Calculated properties

| Compound | Theory | Barrier height from the separately adsorbed reactants [eV] |
|---|---|---|
| reaction CHCHCCH* + O* → CHCCHC* + OH* on the Ru(10-15) surface | RPBE//rev-vdW-DF2 | 1.32 |